Calculated properties

Formula; Space group; Case; Theory; Remark; Result
H2O2 + Sc(OH)2(OSc(OH)2(H2O))(H2O) → Sc(OH)2(OOH)(H2O) + Sc(OH)3(H2O) in aqueous solution; -; purely implicit solvation in pure water, undissociated molecules at 1 M; ωB97M-V/SMD//B3LYP-D4; checked against only a few measurements; "reaction Gibbs energy ΔrG at 25 °C 21.9 kJ/mol; electronic energy change of the reaction 30.1 kJ/mol"
silicon (100) surface in the 2×1 reconstruction with one hydrogen atom bonded to each dimer atom; -; "surface Si atom (bonded to H and 2 Si, and to C of the adsorbate; 0.1 Å above the adsorbate-free surface's top heavy atom; one of 2 alike) beside reacted C2H2 (inserted into a surface Si-Si bond), adsorbate coverage of 0.85 per nm²"; PBEsol ΔSCF on r²SCAN+rVV10 geometries; other products may be lower; "Si 2p3/2 XPS peak position on a binding-energy scale zeroed at the adsorbate-free surface's vacuum level and calibrated with one measured line 104.36 eV; Si 2p3/2 chemical shift referenced to the substrate's own Si 2p3/2 line 0.37 eV"
bare α-quartz SiO2(0001), closed by siloxane bridges; -; "band of the antisymmetric C-H stretch of CH3 bonded to C (mixed with the C-H stretch of CH2 bonded to C and N; the lower in wavenumber of 2 such; 8 modes per cell) at the reacting site after the step Hf(NEtMe)4 → Hf(NEtMe)3* + NEtMe*, cell area 1.4 nm²"; r²SCAN+rVV10; "not checked against measurements; the product may have lower forms"; per-cell infrared absorption intensity for light polarized normal to the surface 27 km/mol
wurtzite BeO; -; substitutional fluorine impurity at the oxygen site (F_O); DFT (r2SCAN); -; "dNN(F–Be) at q = -1 1.49 Å; off-center displacement of F (charge state -1) 0.81 Å"
amorphous In-Ga-Zn oxide (In:Ga:Zn = 10:1:1); -; "In atom (bonded to 5 O; 3.88 Å from the defect) at interstitial H (charge -1; as H on metal; nearest metals In at 1.9 Å, In at 2.3 Å, In at 2.9 Å, Ga at 3.1 Å and Ga at 3.4 Å)"; LAK on r²SCAN geometries; "such values missed their lab check, which had only other elements; a learned potential made the glass; usually not the lowest form at this charge"; quadrupole coupling constant C_Q of ¹¹⁵In -272 MHz
beta-Ga2O3; -; substitutional platinum impurity at the gallium site (Pt_Ga), most favourable atomic arrangement for each defect charge; DD-r²SCAN; not checked against measurements; "algebraically smallest eigenvalue of Pij, the elastic dipole tensor, in the -1 charge state with EF at the valence-band edge (positive if the crystal expands) 7.2 eV; middle of the three eigenvalues of the elastic dipole P, charge state q = -1, Fermi level pinned at the VBM, P > 0 for expansion 9.5 eV; P_max(q = -1, EF = E_VBM), largest eigenvalue of the elastic dipole tensor (positive = expansion) 19.3 eV"
α-MoSi2; I4/mmm; Cd on Mo's site; DFT-PBEsol; not checked against measurements; "formation energy change ΔE_form for a -1.5% hydrostatic change in cell volume 184 meV; formation energy change ΔE_form for a +1.5% hydrostatic change in cell volume -185 meV; formation energy relative to the unstrained crystal at -2% biaxial strain in the (001) plane 466 meV; formation energy relative to the unstrained crystal at +2% biaxial strain in the (001) plane -544 meV; change in defect formation energy at -1% strain under uniaxial stress along [100] 84 meV; change in defect formation energy at +1% strain under uniaxial stress along [100] -103 meV"
gas-phase dissociative electron attachment e⁻ + 4-ClC6H4NH2 → C6H6N⁻ (SMILES Nc1cc[c]cc1) + Cl; -; parent molecule: 4-chloroaniline; ωB97M-V//ωB97X-D3(BJ); not checked against measurements; minimum energy thermochemically required for the reaction at 0 K 3.22 eV
gas-phase dissociative ionization e⁻ + BMe(OEt) → BMe⁺ + OEt + 2 e⁻; -; -; PBE0-D3(BJ)//ωB97X-D3(BJ); "not checked against measurements; a structure keeps a stray imaginary mode"; minimum energy thermochemically required for the reaction at 0 K 13.31 eV
GeH4 + Si2H6 → GeH3SiH3 + SiH4 (silylation, gas phase); -; -; ωB97X-D3(BJ); -; "new Ge–Si bond length in the first product 2.36 Å; Mayer bond order (MBO) of the newly formed Ge–Si bond in the first product 0.96; charge on Ge in the first product from Hirshfeld population analysis 0.17 e; Si-H distance (new bond, second product) 1.48 Å; Mayer bond order (MBO) of the newly formed Si–H bond in the second product 0.96; Hirshfeld charge of the silicon atom in the second product 0.29 e"
the reaction Mo(C6H6)2* → Mo(cyclo[CCHCHCHCHCH])(C6H6)* + H* on Mo/N-terminated β-Mo2N(001); -; -; harmonic transition-state theory on rev-vdW-DF2; this method missed its lab check on barriers; "200 °C forward rate constant, log10(k/s⁻¹) 11.1; 300 °C forward rate constant, log10(k/s⁻¹) 11.5; 400 °C forward rate constant, log10(k/s⁻¹) 11.8; base-10 logarithm of the per-site reverse rate constant in s⁻¹ at 300 °C and unit coverages -15.4; base-10 logarithm of the reactive sticking coefficient at 300 °C 0.0"
antipolar Pbca ZrO2 (211) slab in vacuum (5 cation layers); -; H2O adsorbed on both surfaces at 4 per 91 Å² each, indexed to lattice parameters 10.1, 5.3 and 5.1 Å; LDA on r²SCAN+rVV10 geometries; the same calculation in r2SCAN+rVV10 missed its lab check; "surface energy per unit area (mean of both faces, relative to the crystal and free H2O at 0 K) 0.20 J m-2; integral adsorption energy per H2O, starting from the uncovered film (negative for exothermic uptake) -1.750 eV"
HfO2; P42/nmc; F on O's site; DD-RSH-CAM; this charge state isn't settled; "dNN(F–Hf) at q = +1 2.14 Å; off-center displacement of F (charge state +1) 0.16 Å; dNN(F–Hf) at q = -3 2.15 Å; off-center displacement of F (charge state -3) 1.63 Å"
zinc-blende Ge0.5Si0.5; F-43m; copper interstitial (Cu_i), ordered host, 1×10²⁰ defects per cm³ in charge state +1, excluding free-carrier scattering; HSE06 (partly with r²SCAN force constants) + T-matrix and Boltzmann transport; "the same calculation in r2SCAN missed its lab check on dopants that give free carriers; the real, disordered material conducts heat much less well"; "lattice thermal conductivity κL at 200 K 72.5 W/(m·K); lattice thermal conductivity κL at 400 K 41.9 W/(m·K); lattice thermal conductivity κL at 600 K 31.3 W/(m·K)"
surface reaction BH2I_ads → BHI_ads + H_ads on single-crystal Cu(111); -; -; harmonic transition-state theory on r²SCAN+rVV10//rev-vdW-DF2; "the same calculation in rev-vdW-DF2 missed its lab check on barriers; only an estimate, as no saddle converged; a reactant or product has no intact minimum"; base-10 logarithm of the per-site reverse rate constant in s⁻¹ at 300 °C and unit coverages 2.8
Pt(MeCp)Me3 adsorbed on bare θ-TaN(0001), ending in Ta; -; not dissociated, surface concentration 1.12E14 cm-2; r²SCAN+rVV10; "partly dissociated, with a bond stretched by over 18%; the surface is metastable, as it has a lower form; at best metastable, as a reacted form is lower in r2SCAN+rVV10"; "minimum C-Ta distance between adsorbate C and surface Ta 2.10 Å; minimum H-Ta distance between adsorbate H and surface Ta 2.04 Å; largest change in Pt–C bond distance upon adsorption 1.293 Å; largest change in d(C–C) from the free to the adsorbed molecule 0.130 Å; largest change in C–H bond distance upon adsorption 0.072 Å"
gaseous TaHF; -; name: fluorohydridotantalum; binary-encounter-Bethe (BEB) theory on Hartree-Fock orbitals with an ωB97M-V threshold; "not checked against measurements; Hartree-Fock's electronic state may differ from DFT's; a ground state's spin is unsure"; "k_ion (Maxwellian electrons, kBT = 2 eV) 5.1e-16 m³/s; k_ion (Maxwellian electrons, kBT = 3 eV) 2.9e-15 m³/s; k_ion (Maxwellian electrons, kBT = 5 eV) 1.4e-14 m³/s; k_ion (Maxwellian electrons, kBT = 10 eV) 5.8e-14 m³/s"
Al_Se in free-standing monolayer 2H-MoSe2; -; -; hybrid DFT (HSE06); such sites, shapes and spins missed their lab check; "minimum Al–Mo distance for defect charge -1 2.48 Å; Bader charge on Al (q = -1) 1.47 e"
bare rutile SnO2(110); -; ordered monolayer of the thiol C12H26S (R-SH → RS* + H*, R = dodecyl, H* on a surface anion), molecules packed at 3.11 per nm², 2 to a cell; optB88-vdW on rev-vdW-DF2 geometries; "not checked against measurements; sensitive to the slab's thickness"; energy of reaction per attached molecule starting from the unfunctionalised substrate and the gas (negative if downhill) -3.16 eV
unmodified ruthenium (0001); -; ordered monolayer of the thiol C12H26S (R-SH → RS* + ½ H2, R = dodecyl), molecules packed at 4.54 per nm², 2 to a cell; r²SCAN+rVV10 on rev-vdW-DF2 geometries; not checked against measurements; "energy of reaction per attached molecule starting from the unfunctionalised substrate and the gas (negative if downhill) -3.33 eV; work function of the surface without the monolayer 5.16 eV"
AlN(10-10) with one NH2 on each surface Al atom and one H on each surface N atom; -; "Br atom (in AlBr2; bonded to Al; accepting 3 H bonds from N; one of 2 alike) of the adsorbed product of the step N-H* + AlBr3 → N-AlBr2* + HBr, adsorbate coverage of 1.08 per nm²"; PBEsol ΔSCF on r²SCAN+rVV10 geometries; "its lab check passed, but had no case like this; the product may have lower forms"; Br 3d5/2 XPS peak position on a binding-energy scale zeroed at the adsorbate-free surface's vacuum level and calibrated with one measured line 73.27 eV
α-Al2O3; R-3c; vacancy–magnesium defect pair (V_O–Mg_Al), most favourable atomic arrangement for each defect charge; hybrid DFT (HSE06); "the supercell may bias an open shell's anisotropy; not checked against measurements"; "formation energy sensitivity to equibiaxial tensile strain in the (001) plane for the defect with charge 0, ∂E_form/∂ε -97 meV/%; rate of change of the formation energy with uniaxial-stress tensile strain along [100], q = 0, lowest value over orientations -55 meV/%; rate of change of the formation energy with uniaxial-stress tensile strain along [100], q = 0, highest value over orientations -10 meV/%"
Ge(SiH3)(OH)2-SiH3 + H2O2 reaction in water (Ge–Si bond oxidation, cluster model of SiGe); -; 2 additional explicit water molecules, 1 M etchant, stepwise oxidation; ωB97M-V/SMD//B3LYP-D4; this method missed its lab check; "ΔGRC relative to isolated reactants (T = 25 °C) 15.8 kJ/mol; G_rel of the first intermediate (uncleaved bond) at 25 °C, referenced to the free reactants 82.7 kJ/mol; Gibbs energy of the second intermediate relative to the separated reactants (with the bond whole, 25 °C) 66.4 kJ/mol; Gibbs energy of the third transition state relative to the separated reactants (Ge-O forms, Ge-Si breaks, O-O breaks and 3 H transfers, 25 °C) 86.2 kJ/mol; Gibbs free energy of the product complex relative to the separated reactants at 25 °C -443.5 kJ/mol"
H3PO4-assisted Si-O hydrolysis step in aqueous etching of SiO2 (modeled by the Si(OH)F2-OSi(OH)3 cluster); -; 3 added explicit waters, c(etchant) = 1 mol/L, along the associative path; ωB97M-V/C-PCM//B3LYP-D4; "this method missed its lab check; the change with temperature is unreliable"; "log10 of the reaction rate per bond in 1/s from the Eyring equation at 80 °C with 1 M etchant 1.0; log10 of the reaction rate per bond in 1/s from the Eyring equation at 160 °C with 1 M etchant 0.9"